- amorphous InGaZnO4 surface with 6.9 OH groups per nm², band of the bend of NH bonded to C and Si (mixed with the antisymmetric deformation of CH3 bonded to C; the higher in wavenumber of 2 such; one mode per cell) at the reacting site before the step O-H* + O-SiH2(NHtBu)* → (O)2SiH2* + tBuNH2 (earlier: SiH2(NHtBu)2 binds at O-H and loses NHtBu as tBuNH2), 1.2 nm² supercell: GGA-PBEsol (remark: such values missed their lab check in r2SCAN+rVV10; one small patch, and a learned potential made the glass) harmonic vibrational frequency 1364 cm-1
- Si(100)-(2×1) surface made up of H–Si–Si–OH dimers with all OH groups on one side of the row, band of the Hf-O stretch of O bonded to Hf and Si (mixed with the motion of the slab's own bonds; Si-O stretch of O bonded to Hf and Si; one mode per cell) at the reacting site after the step O-H* + Hf(NEtMe)4 → O-Hf(NEtMe)3* + HNEtMe, 1.2 nm² supercell: rev-vdW-DF2 (remark: the product may have lower forms) harmonic vibrational frequency 455 cm-1
- otherwise H-terminated Si0.75Ge0.25(001)-(2×1), gain peak (mostly the symmetric Si-H stretch of SiH3 bonded to Si) in the infrared difference spectrum (after less before, reacting groups only, field normal to the surface, 20 cm-1 line width) of the step Si2H6(g) → SiH3* + SiH3* (at the two atoms of one dimer (bare Si and bare Si)), 2.4 nm² supercell: r²SCAN+rVV10 (remark: the product may have lower forms) harmonic vibrational frequency 2197 cm-1
- ZnO, S replacing O, charge 0, C3v symmetry, local vibrational mode: the 2nd highest of 2, mainly a stretch of Zn-S, in a phonon gap: RPBE at r²SCAN's lattice (remark: its lab check passed, but had no case like this) harmonic frequency 356 cm-1
- Ru(0001), with a quarter layer of O in hcp hollows (2×2), band of the C-H stretch of CH3 bonded to N (the higher in wavenumber of 2 such; one mode per cell) at the reacting site after the step SiMe3(NMe2) → SiMe3* + NMe2*, 1.0 nm² supercell: rev-vdW-DF2 (remark: such values missed their lab check in r2SCAN+rVV10; the product may have lower forms) harmonic vibrational frequency 2904 cm-1
- hexagonal La2O3, Al replacing La, charge -1, Cs but nearly C3v symmetry, local vibrational mode: the highest of 4: r²SCAN (remark: its lab check passed, but had no case like this) harmonic frequency 687 cm-1
- aminated monoclinic HfO2(001) bearing 3.8 μ-NH2 and 3.8 μ-OH per nm², band of the bend of OH bonded to three Hf (the higher in wavenumber of 2 such; one mode per cell) at the reacting site after the step N-H* + HfCl4 → N-HfCl3* + HCl, 1.1 nm² supercell: r²SCAN+rVV10 (remark: such values missed their lab check in r2SCAN+rVV10; the product may have lower forms) harmonic vibrational frequency 1000 cm-1, harmonic wavenumber ν̃ of the deuterated analogue (D instead of H) 731 cm-1
- 4H-SiC, defect pair of interstitial F and Sc replacing Si, 4H polytype, charge -2, Cs symmetry, local vibrational mode: the highest of 4, mostly of atoms other than the defect's F: PBEsol at r²SCAN's lattice harmonic frequency 1035 cm-1
- OH-terminated α-cristobalite SiO2(101) with 4.9 single Si-OH groups per nm², band of the antisymmetric Mo-Cl stretch of Cl bonded to Mo (one mode per cell) at the reacting site before the step O-MoCl4* + SiH4 → O-MoHCl3* + SiH3Cl (earlier: MoCl5 binds at O-H and loses Cl as HCl), 1.6 nm² supercell: r²SCAN+rVV10 (remark: such values missed their lab check in r2SCAN+rVV10) harmonic vibrational frequency 433 cm-1, harmonic wavenumber ν̃ of the deuterated analogue (D instead of H) 434 cm-1
- wurtzite GaN (P63mc), F on N's site next to Li on Ga's site, charge 0, Cs symmetry, local vibrational mode: the 3rd highest of 6, mostly of atoms other than the defect's Li and F, in a phonon gap: r²SCAN (remark: its lab check passed, but had no case like this) harmonic frequency 514 cm-1, harmonic vibrational frequency (72-site supercell, single k-point) 505 cm-1, harmonic wavenumber ν̃ of the ⁶Li-labeled defect (⁶Li replacing ⁷Li) 515 cm-1
- hexagonal GeO2, defect pair of interstitial H and interstitial H, charge 0, C2 symmetry, local vibrational mode: the 2nd highest of 5, a rattling of H2 mixed with its rotation, which is far from harmonic, in a phonon gap: PBEsol at r²SCAN's lattice (remark: its lab check passed, but had no case like this) harmonic frequency 738 cm-1
- cubic Y2O3 (Ia-3), defect pair of Si replacing Y and N replacing O, charge +2, C1 symmetry, local vibrational mode: the highest of 5, shared by the defect's Si and N: RPBE at r²SCAN's lattice (remark: its lab check passed, but had no case like this) harmonic frequency 845 cm-1
- 2H-WSe2 (P63/mmc), Re on W's site next to interstitial H, 2H polytype, at the measured lattice, charge +1, C2v symmetry, local vibrational mode: the 2nd highest of 3: r²SCAN harmonic frequency 1136 cm-1, harmonic vibrational frequency (72-site supercell, single k-point) 1127 cm-1, ω_harm (defect H → D) 807 cm-1
- clean germanium (100) surface with p(2×2) dimer buckling, band of the antisymmetric C-H stretch of CH3 bonded to N (the higher in wavenumber of 2 such; 11 modes per cell) at the reacting site after the step Hf(NMe2)4 → Hf(NMe2)3* + NMe2*, 1.3 nm² supercell: GGA-PBEsol (remark: another conformer than in r2SCAN+rVV10; the product may have lower forms) harmonic vibrational frequency (intensity-weighted average) 2970 cm-1
- p(2×2)-O on Ir(111) at a quarter monolayer in fcc hollows, band of the bend of CH bonded to two C and Pt (mixed with the C-C stretch of CH bonded to two C and Pt; the highest in wavenumber of 6 such; one mode per cell) at the reacting site after the step Pt(MeCp)Me3 → C9H15Pt* + H* (Pt(MeCp)Me3 dissociates at a C-H bond of the ring's methyl), 1.0 nm² supercell: r²SCAN+rVV10 (remark: such values missed their lab check in r2SCAN+rVV10; the product may have lower forms) harmonic vibrational frequency 1380 cm-1, harmonic wavenumber ν̃ of the deuterated analogue (D instead of H) 1268 cm-1
- zinc-blende AlAs (F-43m), O on As's site, charge -1, Cs symmetry, local vibrational mode: the 8th highest of 8, mostly of atoms other than the defect's O, in a phonon gap: r²SCAN (remark: its lab check passed, but had no case like this) harmonic frequency 226 cm-1, harmonic wavenumber after ¹⁶O → ¹⁸O isotopic substitution of the defect's oxygen 225 cm-1